Simulation summary

* Hf3ZrCN3 (space group Pm-3m, #221): r²SCAN+SOC (remark: doubtful: it includes the strain energy of another functional's geometry) heat of formation -1.8 eV/atom
* Ag2GaBTe4 (space group I-4): GGA-PBEsol heat of formation 0.0 eV/atom
* ScInNb2S8 (space group P2): optB88-vdW heat of formation -1.2 eV/atom
* Ba4Hg2BiAsSb2 (space group Pm, #6): GGA-PBEsol heat of formation -0.8 eV/atom
* HfTe (space group I4_1md, #109): MS-PBEl heat of formation -0.7 eV/atom
* Sr4Ir4CdInSi2 (space group I4mm, #107): GGA-PBEsol heat of formation -0.5 eV/atom
* LaNbO4 (space group P2/c): WC (remark: doubtful: it includes the strain energy of another functional's geometry) heat of formation -3.2 eV/atom
* Cu2ZnHfSe4 (space group I-42m, #121): vdW-DF3-opt1 (remark: doubtful: it includes the strain energy of another functional's geometry) heat of formation -0.6 eV/atom